* monoclinic MnOCl (space group P2₁/m, no. 11): DFT-HSE06 maximum absolute local magnetic moment on Mn (atomic-sphere integration) 3.34 μB
* tetragonal CePuMn₂As₂O₂ (space group P4mm, no. 99): DFT-HSE06 computed smallest direct band-gap energy Eg,dir 1.40 eV
* rhombohedral Sc₄Rh₂Pt (space group R3̄m, no. 166): DFT-r2SCAN plasma frequency 4.05 eV, vF,rms 4.82 ×10⁵ m/s, electrical resistivity times electron MFP 14.9 ×10⁻¹⁶ Ω m², lowest free-carrier plasma energy 4.05 eV, maximum Drude plasma frequency 4.06 eV, ρ × λ (best axis) 14.6 ×10⁻¹⁶ Ω m²
* orthorhombic K₈Bi₂Po (space group Immm, no. 71): r²SCAN+rVV10 distance between nearest potassium atoms 3.58 Å, first-neighbor distance r(K–Po) 3.58 Å, first-neighbor distance r(K–Bi) 3.61 Å
* triclinic C₁₀H₁₄Cu₂N₄O₈ (space group P1̄, no. 2): r²SCAN+rVV10 mean atomic volume 8.9 Å3/atom
* orthorhombic BiInSe₃ (space group Pnma, no. 62): r²SCAN+rVV10 dE_g/dP -59.1 meV/GPa, computed band gap volume deformation potential 2.09 eV, computed direct-gap volume deformation potential aV 2.30 eV, inverse volume compressibility 35.4 GPa
* hexagonal TaNiZn (space group P6̄2m, no. 189): DFT-r2SCAN mean Bader effective charge QB of Ta 0.98 e, mean Bader effective charge QB of Ni -0.78 e, mean Bader effective charge QB of Zn -0.20 e
* cubic Sr₃Pd₆Sn₂ (space group Im3̄m, no. 229): DFT-r2SCAN bulk modulus B 65 GPa
* rhombohedral CrTi₃(PO₄)₆ (space group R3, no. 146): DFT-r2SCAN 3d orbital population per Cr atom (occupied states) 4.0, mean energy of the filled chromium 3d states measured from the valence band edge -4.55 eV, 3d orbital population per Ti atom (occupied states) 1.9, mean energy of the filled titanium 3d states measured from the valence band edge -3.91 eV, 3p orbital population per P atom (occupied states) 1.0, mean energy of the filled phosphorus 3p states measured from the valence band edge -5.13 eV
* MgRh4Zn2Si (space group P4/mmm): DFT-r2SCAN real relative permittivity (n² − k²) at 633 nm 1.3, imaginary part of the relative permittivity at 633 nm 17
* monoclinic Cs₃Rb₃Zn₂O₅ (space group Cm, no. 8): r²SCAN with spin–orbit coupling r2SCAN band gap with spin-orbit coupling 2.14 eV
* C7H19Cl2IrOP2 (space group Pc): r²SCAN+rVV10 cohesive energy including spin-orbit coupling 4.05 eV atom⁻¹